Calculated properties

Formula & Symmetry & Method & Result \\
\hline
Eu3TaAs3O & #62 & r2SCAN+rVV10 & nearest neighbours (Ta–O) 1.89 Å; nearest neighbours (Ta–As) 2.43 Å; nearest neighbours (Eu–O) 2.44 Å \\
C14H9Cu2N5S2 & #4 & r2SCAN+rVV10 shifted to the HSE06 gap & calculated onset above band gap 0.22 eV; onset of direct absorption at 10 per μm 3.85 eV; direct absorption at 589 nm 0.00 per μm; efficiency of an ideal solar cell 0.5 μm thick by direct absorption 8.3 % \\
C10H14O3 & #4 & r2SCAN+rVV10 & elastic constant (C44) 3.3 GPa; elastic constant (C55) 7.5 GPa; elastic constant (C66) 4.2 GPa; elastic constant (C15) 0.4 GPa; elastic constant (C25) -1.0 GPa; elastic constant (C35) 0.4 GPa \\
Y3CoAl3Sn2 & #189 & r²SCAN & mean Bader basin volume (Y) 16.4 Å³; mean Bader basin volume (Co) 23.9 Å³; mean Bader basin volume (Al) 16.1 Å³; mean Bader basin volume (Sn) 35.5 Å³ \\
K2CaMgSb2 & P-4m2 & r2SCAN+rVV10 shifted to the HSE06 gap & refractive index at long wavelengths 2.60; electronic permittivity 6.76; refractive index at 589 nm 3.13; birefringence at long wavelengths 0.040; birefringence at 589 nm 0.110; onset of direct absorption at 1 per μm 2.05 eV \\
BaCoZn2Ga & #123 & r²SCAN & electrons per atom (filled shells, Ba 5p) 6.0; band centre from the Fermi level (filled shells, Ba 5p) -13.96 eV; electrons per atom (filled shells, Co 3d) 8.1; band centre from the Fermi level (filled shells, Co 3d) -1.99 eV; electrons per atom (filled shells, Zn 3d) 10; band centre from the Fermi level (filled shells, Zn 3d) -7.26 eV \\
K3CeU3S8 & R-3m & r2SCAN+rVV10 & magnetisation 0.24 T; spin polarisation at Fermi level 100 % \\
Lu2TiO5 & #63 & r2SCAN shifted to the HSE06 gap & refractive index at long wavelengths 1.98; electronic permittivity 3.92; refractive index at 589 nm 2.02; birefringence at long wavelengths 0.050; birefringence at 589 nm 0.053; Abbe number 32 \\
InTa2S4 & #44 & r²SCAN & field gradient Vzz (In) 3.13 ×10²¹ V/m²; field gradient's asymmetry (In) 0.01; quadrupole coupling size (In) 58.5 MHz; highest NQR line (In) 9.75 MHz; field gradient Vzz (Ta) -9.21 ×10²¹ V/m²; field gradient's asymmetry (Ta) 0.02 \\
CuIn2GeO6 & #1 & HSE & sizes of the largest moments within atomic spheres (Cu) 0.76 μB \\
BaRhGe3 & I4mm & r²SCAN & field gradient Vzz (Ba) 1.81 ×10²¹ V/m²; field gradient's asymmetry (Ba) 0.00; quadrupole coupling size (Ba) 10.3 MHz; highest NQR line (Ba) 5.16 MHz; field gradient Vzz (Rh) -1.41 ×10²¹ V/m²; field gradient's asymmetry (Rh) 0.00 \\
Ti3Cu4Ga2 & #12 & r²SCAN & field gradient Vzz (Ga) 8.98 ×10²¹ V/m²; field gradient's asymmetry (Ga) 0.00; quadrupole coupling size (Ga) 37.1 MHz; highest NQR line (Ga) 18.6 MHz \\
La5NiGe2 & #55 & r²SCAN & electrons per atom (filled shells, La 5d) 2.2; band centre from the Fermi level (filled shells, La 5d) -1.55 eV; electrons per atom (filled shells, La 4f) 0.1; band centre from the Fermi level (filled shells, La 4f) -1.29 eV; electrons per atom (filled shells, Ni 3d) 8.8; band centre from the Fermi level (filled shells, Ni 3d) -2.23 eV \\
CsCuCl6 & P-1 & r2SCAN+rVV10 & energy above hull 55 meV/atom; cohesive energy 2.55 eV/atom; density 2.97 g/cm³ \\
Ca2IrCu3Ge4 & P-4m2 & r²SCAN & electrons per atom (filled shells, Ge 4p) 3.3; band centre from the Fermi level (filled shells, Ge 4p) -3.47 eV \\
Na2CoCuH6 & #164 & r²SCAN & mean Bader charge (Na) 0.86 e; mean Bader charge (Co) 0.32 e; mean Bader charge (Cu) 0.35 e; mean Bader charge (H) -0.40 e \\
CsTl2VSe4 & #121 & r2SCAN+rVV10 shifted to the HSE06 gap & refractive index at 589 nm (across c) 3.32; refractive index at 589 nm (along c) 2.68 \\
Tl3Tb2DySe6 & C2/m & r2SCAN+rVV10 & mean electron effective mass 0.71 electron masses \\
Ca5Se4S & #71 & HSE & calculated least direct gap 3.28 eV; calculated band gap with spin-orbit coupling 2.87 eV; calculated least direct gap with spin-orbit coupling 3.15 eV \\
Cs2RbSeF & P4/mmm & HSE & calculated band gap 2.76 eV \\
Rb3Cu3As2 & R-3m & r2SCAN+rVV10 & nearest neighbours (Cu–As) 2.33 Å; nearest neighbours (Rb–As) 3.44 Å; nearest neighbours (Rb–Rb) 3.69 Å \\
Ni3CuGe & #63 & r²SCAN & calculated band gap 0.00 eV \\
Na2RaSi2O6 & P21 & r²SCAN & formation energy -2.83 eV per atom \\
Sr2AmTaO6 & #14 & r²SCAN & volume 14.6 Å³ per atom \\
SrZrSiO5 & #15 & r2SCAN shifted to the HSE06 gap & onset of direct absorption at 1 per μm 6.37 eV; calculated onset above band gap 0.27 eV; onset of direct absorption at 10 per μm 6.69 eV; direct absorption at 589 nm 0.00 per μm; efficiency of an ideal solar cell 0.5 μm thick by direct absorption 0.0 % \\
Ba2Co12Si7 & #174 & r²SCAN & resistivity times mean free path along worst axis 39.3 ×10⁻¹⁶ Ω m²; spin polarisation of current 51 % \\
calcium magnesium pyrophosphate (CaMgP2O7) & #2 & r2SCAN shifted to the HSE06 gap & refractive index at 589 nm (at 24° from c) 1.63; refractive index at 589 nm (at 23° from a) 1.64; refractive index at 589 nm (at 11° from b) 1.65 \\
LiTlTcF6 & #163 & r²SCAN & mean spins with what they induce (Tc) 3 μB \\
FeNpBr6 & #162 & r2SCAN+U+rVV10 & field gradient Vzz (Fe) -18.7 ×10²¹ V/m²; field gradient's asymmetry (Fe) 0.00; field gradient Vzz (Br) -15.4 ×10²¹ V/m²; field gradient's asymmetry (Br) 0.61; quadrupole coupling size (Br) 115 MHz; highest NQR line (Br) 61.0 MHz \\
KAgFeBr5 & #15 & r2SCAN+U+rVV10 shifted to the HSE06 gap & refractive index at long wavelengths 2.03; electronic permittivity 4.12; refractive index at 589 nm 2.06; birefringence at long wavelengths 0.115; birefringence at 589 nm 0.254; onset of direct absorption at 1 per μm 1.72 eV \\
Tl2Se3O7 & #2 & r²SCAN & mean Bader charge (Tl) 0.81 e; mean Bader charge (Se) 2.03 e; mean Bader charge (O) -1.10 e \\
UCoSi2 & #63 & r²SCAN & nearest neighbours (Co–Si) 2.23 Å; nearest neighbours (U–Si) 3.00 Å \\